First-principles data

At the HSE06 (relaxed in HSE06) level, interstitial H in a non-crystalline In-Si-Zn mixed oxide (In:Si:Zn = 3:1:2 by moles of metal) (145-atom supercell, sample 6) (remark: a learned potential made the glass; the activation energy is too high, to judge by measurements on In-Ga-Zn oxides) shows an Em (long-range, from the deepest site), q = +1 of 1.15 eV. At the LAK on r2SCAN geometries level, an O atom (bonded to 4 In; 3.83 Å from the defect) at interstitial H (charge +1; as a hydroxyl; nearest metals In at 2.5 Å, In at 2.7 Å, In at 2.9 Å, In at 3.0 Å and In at 3.1 Å) in amorphous InGaO_x (In/Ga = 3/1) (remark: such values missed their lab check; a learned potential made the glass) shows a nuclear quadrupole coupling constant C_Q of ¹⁷O of 1.25 MHz. According to HSE06 on r2SCAN geometries, ZnSe (F-43m) with a substitutional aluminum concentration of 1.4×10²¹ cm⁻³ (6.25% of the zinc sublattice) (neutral dopants arranged periodically, fixed undoped r2SCAN cell, without spin-orbit interaction) (remark: not checked against measurements) has a doped-to-undoped band velocity ratio at the Fermi surface, corrected for supercell band folding of 1.01, a Bloch spectral weight of the unfolded band at the Fermi level EF of 95 %, an Al-derived fraction of the band at the Fermi level EF of 6.5 % and a Fermi-surface band character from the original atom on the dopant site, before substitution of 3.5 %. According to ωB97M-V//ωB97X-D3(BJ), the gas-phase dissociation ScH(iPr)2⁻ (rearranged) → ScH(iPr)⁻ + iPr (remark: not checked against measurements; spin-contaminated) has a dissociation energy D_0 of 2.43 eV. At the rev-vdW-DF2 level, H diffusion in Rh toward the stepped (211) surface (7 H adatoms per cell (9.9 nm⁻²), the most weakly bound one resurfacing from its preferred site at most 2.15 Å deep to its preferred surface site while the rest remain adsorbed) (remark: not checked against measurements; the saddle leads to a state with another adatom moved) shows an overall electronic energy barrier (w/o ZPVE) of 0.18 eV, a zero-point energy correction to the barrier of 0.06 eV and a prefactor of the rate constant at 300 °C of 7.1e+12 s⁻¹. According to HSE06, S on O's site next to a vacancy of O in beta-Ga2O3 (space group C2/m) (on the O site with 3 Ga neighbours at a mean 1.91 Å and the O site with 3 Ga neighbours at a mean 1.91 Å, net spin 1 μB at charge +1 and 0 μB at charge 0, in a metastable form at charge 0) (remark: one charge is never the lowest (negative U); the host also self-traps holes; such energies were too low in their lab check) has a vertical PL energy, valence band hole captured by the defect at q = 0 of 1.32 eV and a vertical excitation energy from the VBM to the defect level, initial charge state +1 of 4.17 eV. At the r²SCAN level, polar Pca21 HfO2 containing 6.25 Y atoms per 100 cation sites and 1.56 compensating vacancies per 100 O sites (dopants successively filling adjacent cation sheets normal to [001]) (polarization flipped uniformly in a stress-free Hf30Y2O63 cell, Pbcm route with oxygen moving to the other side of the cation planes) (remark: not checked against measurements) shows a ferroelectric switching barrier of 166.5 meV per formula unit, an energy difference between the reversed and initial states at fixed dopant positions of -0.1 meV per formula unit and a spontaneous polarisation along c, taken as half the switched charge of 67.2 μC cm⁻². According to harmonic transition-state theory on r2SCAN+rVV10//rev-vdW-DF2, the reaction Ru(CH3C(CH)CHC(CH2)CH3)* → Ru* + CH3C(CH)CHC(CH2)CH3* on Ru(10-15) precovered with 13.3 O per nm² (1.35 nm² cell) (remark: the same calculation in rev-vdW-DF2 missed its lab check on clean surfaces' barriers; the layer rearranges into a higher form than its reference, and a lower one may exist; the search may have missed a lower arrangement of the layer) has a log10 k_fwd (s⁻¹) at 200 °C of -41.9, a log10 k_fwd (s⁻¹) at 300 °C of -32.2, a log10 k_fwd (s⁻¹) at 400 °C of -25.5 and a 300 °C reverse rate constant per site at unit coverages, log10(k/s⁻¹) of -26.6. According to r2SCAN+rVV10, one Ar atom in amorphous Na2Si2O5 network (at one cell's bottleneck, in a ring of 4 Na, 3 Si and 7 O atoms, centred 0.98 Å from the nearest atom of the undisturbed glass, closest contact Ar to O 2.71 Å) (remark: not checked against measurements; a learned potential made the glass; bonds of the glass change) has a bottleneck energy of the easiest permeation path through the glass, relative to the permeant in vacuum of 1.61 eV, a diffusion barrier (highest point on the lowest-barrier path through the glass, relative to the lowest-energy site) of 1.58 eV and a zero-point energy correction to the permeation barrier of 0.02 eV. According to r2SCAN on HSE06 geometries, the oxygen-magnesium pair (OC–MgC) in diamond (C) (charge +1, spin 3/2, about Cs symmetry, nucleus: C with 3 C at 1.50 to 1.51 Å and 1 Mg at 2.04 Å, 4.27 Å from the atom with the most spin) (remark: the ground state is unsure; in a test radical the isotropic part was over 25% off the all-electron value) has a ¹³C isotropic hyperfine parameter a_iso of 39.0 MHz and a b(¹³C) (where A∥ = a + 2b) of 13.8 MHz. According to r²SCAN, BAs (F-43m) with a substitutional sulfur concentration of 1.1×10²¹ cm⁻³ (3.12% of the arsenic sublattice) (neutral dopants arranged periodically, fixed undoped r2SCAN cell, without spin-orbit interaction) (remark: the same calculation in HSE06 missed its lab check) has an εF − εv of 1.624 eV, a conduction-electron optical mass m_opt of 0.398 m₀ and an unscreened plasma energy ħω_p of 1.99 eV. At the G0W0 from r2SCAN + r2SCAN relaxation energies level, an interstitial nickel atom (Ni_i) in AlGa3P4 (space group P-43m) (ordered phase of the alloy) (remark: a lower state may be missing; less sure for a partly filled d or f shell; not converged with the cell's size; not checked against measurements) shows a (+/0) CTL above the VBM of 0.81 eV.